With DFT (LDA), we obtain for the point defect Ga_Zn in CsZn₄P₂As in P4/mmm (1 in 16) a computed gap between filled and empty levels of 0.000 eV.
Calculations on the point defect As_Se (site 3 of 3) in Cd₅ZnS₃Se₃ in R3 (1 in 12) with hybrid DFT (HSE06) yield a computed widest gap near the Fermi level of 0.891 eV, a net spin moment of the cell of 1 μB and a largest spin moment on one atom of 0.250 μB.
With SG4, we obtain for a (001)-oriented Li₂CuSn₂ surface in I4₁/amd (9.6 Å film) (remark: doubtful: it includes the strain energy of another functional's geometry) a surface energy of 1.02 J/m2.
Calculations on the point defect Co_Ni in ZrNiInSe₃ in Cmcm (1 in 6) with DFT (r2SCAN) (remark: doubtful: the cells may differ in a second way, such as a distortion that only some of them made, so their differences needn't come from the stated change) yield a lattice constant a of 3.768 Å, a lattice constant b of 14.47 Å, a lattice constant c of 10.12 Å and a change in volume per atom of 3.157 %.